[PBE0-D3(BJ)//ωB97X-D3(BJ)] gaseous W(PH3), name: (phosphine)tungsten (remark: not checked against measurements; a ground state's spin is unsure; the neutral has a lower form; this method's vertical and adiabatic electronic energies are in an impossible order, so at least one is poor): adiabatic electron affinity (the anion is rearranged) = 2.17 eV
[B2GP-PLYP-D3(BJ)//ωB97X-D3(BJ)] gaseous GaCpMe2, name: (cyclopentadienyl)dimethylgallium (remark: not checked against measurements): adiabatic electron affinity = 0.11 eV, anion vertical detachment energy = 1.14 eV
[ωB97M-V//ωB97X-D3(BJ)] gaseous MnCp(NH3), name: ammine(cyclopentadienyl)manganese (remark: not checked against measurements): adiabatic electron affinity (the anion is in loosely held pieces) = 0.37 eV
[CCSD(T)//ωB97X-D3(BJ)] gaseous Zr(MeCp)(OMe), name: methoxo(methylcyclopentadienyl)zirconium (remark: not checked against measurements; a ground state's spin is unsure; spin-contaminated): adiabatic electron affinity = 0.48 eV, anion vertical detachment energy = 0.48 eV
[CCSD(T)//ωB97X-D3(BJ)] gaseous Ti(NMe2)2, name: bis(dimethylamido)titanium (remark: not checked against measurements; spin-contaminated): adiabatic electron affinity = 0.44 eV, anion vertical detachment energy = 0.47 eV
[r²SCAN-D4//ωB97X-D3(BJ)] gaseous GeH3(hmds), name: (bis(trimethylsilyl)amino)germane (remark: not checked against measurements; the ion is at best metastable): adiabatic electron affinity = -0.29 eV, anion vertical detachment energy = 1.75 eV
[CCSD(T)//ωB97X-D3(BJ)] gaseous Ti(O)H, name: hydridooxotitanium: adiabatic electron affinity = 1.17 eV
[r²SCAN-D4//ωB97X-D3(BJ)] gaseous CoCp(CO)(N2), name: carbonyl(cyclopentadienyl)(dinitrogen)cobalt (remark: not checked against measurements; the double hybrid and the other functionals disagree; a ground state's spin is unsure; another form is lower in this method; this method's vertical and adiabatic electronic energies are in an impossible order, so at least one is poor): adiabatic electron affinity (the anion is in loosely held pieces) = 0.37 eV
[ωB97M-V//ωB97X-D3(BJ)] gaseous MnEt(CO)4, name: tetracarbonyl(ethyl)manganese (remark: not checked against measurements; far from the other functionals): adiabatic electron affinity (the anion is rearranged) = 1.28 eV
[B2GP-PLYP-D3(BJ)//ωB97X-D3(BJ)] gaseous CuCl(NMe3), name: chloro(trimethylamine)copper (remark: not checked against measurements; the ion is at best metastable; a dipole-bound anion wouldn't show in this basis): adiabatic electron affinity (the anion is in loosely held pieces) = -0.51 eV
[ωB97M-V//ωB97X-D3(BJ)] gaseous WCl4(OSiMe3), name: tetrachloro(trimethylsiloxo)tungsten (remark: not checked against measurements): adiabatic electron affinity = 2.87 eV
[ωB97M-V//ωB97X-D3(BJ)] gaseous NbF5(NCMe), name: (acetonitrile)pentafluoroniobium (remark: not checked against measurements; the ion may have a lower form): adiabatic electron affinity (the anion is in loosely held pieces) = 1.61 eV
[ωB97M-V//ωB97X-D3(BJ)] gaseous Rh(CO)(NCMe), name: (acetonitrile)(carbonyl)rhodium (remark: not checked against measurements): adiabatic electron affinity (the anion is rearranged) = 1.35 eV
[B2GP-PLYP-D3(BJ)//ωB97X-D3(BJ)] gaseous GeCl2(CO), name: carbonyldichlorogermanium (remark: not checked against measurements): adiabatic electron affinity (the anion is in loosely held pieces) = 1.38 eV, anion vertical detachment energy (the anion is in loosely held pieces) = 1.68 eV
[B2GP-PLYP-D3(BJ)//ωB97X-D3(BJ)] gaseous V(NtBu)I3, name: (tert-butylimido)triiodovanadium (remark: not checked against measurements; the double hybrid and the other functionals disagree; spin-contaminated): adiabatic electron affinity = 1.52 eV
[ωB97M-V//ωB97X-D3(BJ)] gaseous TiCl4(AsH3), name: (arsine)tetrachlorotitanium (remark: not checked against measurements; unsure, as CCSD(T) disagrees): adiabatic electron affinity (the anion is in loosely held pieces) = 3.23 eV, anion vertical detachment energy (the anion is in loosely held pieces) = 3.64 eV